tetragonal InAsS₄ [No. 82], Ge_As, 1 out of 5 / PBEsol (remark: doubtful: the moment doesn't fit the electron count, so bands are partly filled on this k-mesh) / net spin moment of the cell: 0.700 μB / largest spin moment on one atom: 0.062 μB
chalcopyrite CuGaTe₂, vanadium incorporated on the copper sublattice, 1 out of 10 / N12 / net spin moment of the cell: 3.927 μB / largest spin moment on one atom: 2.598 μB
LiAlSi2O6 [C222], Ge substituting for Al, 1 in 4 / PBEsol / net spin moment of the cell: 1 μB / largest spin moment on one atom: 0.279 μB
thortveitite (Sc2Si2O7) [C2/m], Mn substituting for Si, 1 in 6 / PBEsol+U / net spin moment of the cell: 3 μB / largest spin moment on one atom: 2.790 μB
Mg2GeO4 [Pbam], neutral Mg vacancy, 28-atom cell / PBEsol / net spin moment of the cell: 1.999 μB
L12 FePd₃, vanadium incorporated on the iron sublattice, 1 out of 8 / BEEF-vdW (remark: doubtful) / net spin moment of the cell: 31.54 μB
trigonal SrMoF₆ [No. 149], Y_Sr, 1 out of 6 / PBEsol / net spin moment of the cell: 13 μB / largest spin moment on one atom: 1.316 μB
tetragonal ZrRu₂Sn [No. 123], Zr_Ru[0], calculated in a cell of 32 atoms / r2SCAN+rVV10 (remark: doubtful: the moment doesn't fit the electron count, so bands are partly filled on this k-mesh) / net spin moment of the cell: 1.037 μB / largest spin moment on one atom: 0.500 μB
triclinic InTeH [No. 1], Zr_In (site 2 of 2), 1 out of 8 / r2SCAN+D3(BJ) / net spin moment of the cell: 1 μB / largest spin moment on one atom: 0.432 μB
trigonal BaInVF₆ [No. 156], v_F[0] (site 1 of 2), calculated in a cell of 27 atoms / PBEsol+U / net spin moment of the cell: 7 μB / largest spin moment on one atom: 2.671 μB
cubic RbVN₂ [No. 227], v_V[0], calculated in a cell of 32 atoms / AM05 (remark: doubtful) / net spin moment of the cell: 0.330 μB / largest spin moment on one atom: 0.033 μB
orthorhombic BeSiN₂ [No. 33], Ir_Be, 1 out of 8 / r²SCAN / net spin moment of the cell: 3 μB / largest spin moment on one atom: 1.374 μB
trigonal HgZn₂S₂Te [No. 156], S_Hg[0], calculated in a cell of 24 atoms / EV93 (remark: doubtful: the moment doesn't fit the electron count, so bands are partly filled on this k-mesh) / net spin moment of the cell: 0.664 μB / largest spin moment on one atom: 0.209 μB
hexagonal Ni₃In, Pt_Ni, 1 out of 18 / PBEsol (remark: doubtful) / net spin moment of the cell: 2.915 μB
monoclinic MgSc₆HfO₁₂ [No. 5], Hf_Sc[0] (site 2 of 4), calculated in a cell of 40 atoms / LDA / net spin moment of the cell: 0.995 μB / largest spin moment on one atom: 0.339 μB
tetragonal CsK₂PdF₅ [No. 127], V_F[0] (6-fold site), calculated in a cell of 36 atoms / r2SCAN+D3(BJ)-ATM / net spin moment of the cell: 1 μB / largest spin moment on one atom: 0.635 μB
cubic CoPt₃ [No. 221], Rh_Co, 1 out of 8 / optB88-vdW (remark: doubtful) / net spin moment of the cell: 19.97 μB
rhombohedral K₂MgC₂O₆ [No. 166], Al_C, 1 out of 8 / vdW-DF-C09 (remark: doubtful: the moment doesn't fit the electron count, so bands are partly filled on this k-mesh) / net spin moment of the cell: 0.556 μB / largest spin moment on one atom: 0.096 μB
cubic CaAgRhH₆ [No. 216], Mn_Rh, 1 out of 4 / SCAN / net spin moment of the cell: 2 μB / largest spin moment on one atom: 2.108 μB
Zn₂SiO₄-V, Ga_Si, 1 out of 4 / r²SCAN (remark: doubtful) / net spin moment of the cell: 0.500 μB / largest spin moment on one atom: 0.091 μB
gamma-Mg₂SiO₄, As_Si, 1 out of 8 / r²SCAN / net spin moment of the cell: 1 μB / largest spin moment on one atom: 0.177 μB
SiBiTe₃, Ge_Bi in a sheet, 1 out of 6 / PBEsol (remark: doubtful) / net spin moment of the cell: 0.499 μB / largest spin moment on one atom: 0.062 μB
monoclinic SrCa₂PbTe₄ [No. 10], Bi_Te (next to 3 Ca, 1 Pb and 2 Sr), 1 out of 16 / BEEF-vdW / net spin moment of the cell: 0.999 μB / largest spin moment on one atom: 0.278 μB
Na2In2SiS6 [Cc], neutral Na vacancy (5-fold site), 44-atom cell / PBEsol / net spin moment of the cell: 1 μB / largest spin moment on one atom: 0.243 μB
B1 PbS, Se_Pb, 1 out of 16 / r²SCAN / net spin moment of the cell: 2 μB / largest spin moment on one atom: 0.648 μB
tetragonal NiAl₂O₄ [No. 141], Mo_Al, 1 out of 8 / HSE06 / net spin moment of the cell: 8.993 μB / largest spin moment on one atom: 1.721 μB
Ba5Nb4O15 [P-3m1], Cd substituting for Nb (3-fold site), 1 in 4 / AM05 / net spin moment of the cell: 3 μB / largest spin moment on one atom: 0.888 μB
wurtzite ZnTe [No. 186], Bi_Zn, 1 out of 18 / TASK / net spin moment of the cell: 1 μB / largest spin moment on one atom: 0.360 μB
tetragonal TiSiC₂ [No. 115], V_C[0] (next to 2 Si and 2 Ti), calculated in a cell of 32 atoms / r²SCAN (remark: doubtful) / net spin moment of the cell: 0.222 μB / largest spin moment on one atom: 0.056 μB
monoclinic H₂FePO₅ [No. 15], N_O (next to 2 H), 3.33% N-doped / PBEsol+SOC (remark: not the ground state; doubtful: the moment doesn't fit the electron count, so bands are partly filled on this k-mesh) / net spin moment of the cell: 28.85 μB / largest spin moment on one atom: 4.026 μB / largest orbital moment on one atom, in size: 0.021 μB
tetragonal Ba₂OTe [No. 129], Br_O, 1 out of 8 / r²SCAN (remark: doubtful) / net spin moment of the cell: 0.002 μB / largest spin moment on one atom: 0.000 μB
tetragonal ZrSiO₄ [No. 141], As_Si, 1 out of 6 / r²SCAN / net spin moment of the cell: 1 μB / largest spin moment on one atom: 0.211 μB